We ran LDA on a Cl atom occupying a S lattice site (site 1 of 5) in CdZn5S5Se [Cm] (on 1 of 15 sublattice sites) (remark: doubtful: it includes the strain energy of another functional's geometry) and found that its ΔE_sub is 1.1 eV.

We ran r²SCAN+SOC on a Bi atom occupying a Ga lattice site in chalcopyrite copper gallium ditelluride (on 1 of 8 sublattice sites) (remark: doubtful: it includes the strain energy of another functional's geometry) and found that its ΔE_sub is 1.7 eV.

We ran r2SCAN on Mo substituting for Nb (site 3 of 3) in Nb3WV2C6 [Pm] (1 in 6) and found that its ΔE_sub is 1.5 eV.

When an Ag atom occupying a Ca lattice site in Cs2Ca2PAs [P4mm] (on 1 of 8 sublattice sites) is calculated with optB88-vdW (remark: doubtful: it includes the strain energy of another functional's geometry), the ΔE_sub is 2.7 eV.

We ran r²SCAN+SOC on a Si atom occupying a C lattice site in Zr3C2S [P6_3/mmc] (on 1 of 16 sublattice sites) and found that its ΔE_sub is 2.5 eV.

We ran rev-vdW-DF2 on a Nb atom occupying an Ir lattice site in calcium iridium oxide Ca4IrO6 [R-3c] (on 1 of 4 sublattice sites) (remark: doubtful: it includes the strain energy of another functional's geometry) and found that its ΔE_sub is -6.0 eV.

When a Pb atom occupying a Ga lattice site in V-Ni-Ga compound VNiGa [P-6m2] (on 1 of 12 sublattice sites) is calculated with HSE06, the ΔE_sub is 2.2 eV.

When a Ti atom occupying a Ta lattice site in CrB-type tantalum monoboride (on 1 of 14 sublattice sites) is calculated with r²SCAN+SOC (remark: doubtful: it includes the strain energy of another functional's geometry), the ΔE_sub is -0.4 eV.

When S substituting for As (next to 1 Al and 3 Ga) in GaAl5As3Sb3 [P3m1] (1 in 12) is calculated with r2SCAN, the ΔE_sub is 0.3 eV.

We ran HSE06 on Rh at a substitutional site in platinum [I4/mmm] (on 1 of 32 sublattice sites) (remark: doubtful: it includes the strain energy of another functional's geometry) and found that its ΔE_sub is 0.1 eV.

When an O atom occupying a S lattice site in Cd3SSeTe [P6_3mc] (on 1 of 6 sublattice sites) is calculated with MACE-MPA-0 (machine-learned potential), the ΔE_sub is -0.3 eV.

We ran HSE06 on a Pb atom occupying a La lattice site in lanthanum copper oxide [Cmce] (on 1 of 8 sublattice sites) and found that its ΔE_sub is 6.6 eV.

When a Ge atom occupying a Bi lattice site in strontium bismuth oxide SrBi2O4 [R-3m] (on 1 of 8 sublattice sites) is calculated with HSE06+D3(BJ) (remark: doubtful: it includes the strain energy of another functional's geometry), the ΔE_sub is -1.7 eV.

When a Pb atom occupying a Zr lattice site (17-fold site) in zirconium gallium oxide Zr5Ga3O [P6_3/mcm] (on 1 of 20 sublattice sites) is calculated with LDA (remark: doubtful: it includes the strain energy of another functional's geometry), the ΔE_sub is 2.2 eV.

When a Li atom occupying a Zn lattice site (site 2 of 2) in cadmium mercury zinc telluride CdHg2Zn2Te5 [P1] (on 1 of 6 sublattice sites) is calculated with TM (remark: doubtful: it includes the strain energy of another functional's geometry), the ΔE_sub is -0.7 eV.

When Br substituting for S (next to 1 Cu and 3 Sc) in YSc4CuS8 [R3m] (1 in 16) is calculated with LDA (remark: doubtful: it includes the strain energy of another functional's geometry), the ΔE_sub is 0.1 eV.

When a Cu atom occupying a Ni lattice site in nickel monogermanide [P4/nmm] (on 1 of 16 sublattice sites) is calculated with rVV10 (remark: doubtful: it includes the strain energy of another functional's geometry), the ΔE_sub is 0.9 eV.

We ran PBEsol on a Ga atom occupying a Sn lattice site (7-fold site) in Co-Sn compound Co3Sn7 [Im-3m] (on 1 of 28 sublattice sites) (remark: doubtful) and found that its ΔE_sub is -0.4 eV.

When a Zn atom occupying a Cd lattice site in potassium calcium cadmium antimonide K2CaCdSb2 [P-4m2] (on 1 of 4 sublattice sites) is calculated with r2SCAN, the ΔE_sub is 0.5 eV.

We ran PBEsol on an In atom occupying a Ti lattice site in cubic Laves phase TiCo2 (on 1 of 8 sublattice sites) and found that its ΔE_sub is 1.1 eV.

We ran MACE-MPA-0 (machine-learned potential) on an Y atom occupying a Sc lattice site in Sc-Fe-Al compound Sc2Fe3Al [P6_3/mmc] (on 1 of 12 sublattice sites) and found that its ΔE_sub is 0.6 eV.

When a Fe atom occupying a Ge lattice site in titanium germanide Ti5Ge3 [P6_3/mcm] (on 1 of 12 sublattice sites) is calculated with HSE06, the ΔE_sub is 3.7 eV.

When a Mo atom occupying a Cr lattice site in V-Cr-Mn compound V4CrMn3 [P4/mmm] (on 1 of 4 sublattice sites) is calculated with HSE06, the ΔE_sub is -0.5 eV.

We ran SevenNet-0 (machine-learned potential) on P substituting for S (site 2 of 2) in In5GaSe4S2 [P3m1] (1 in 6) (remark: doubtful: it includes the strain energy of another functional's geometry) and found that its ΔE_sub is 1.3 eV.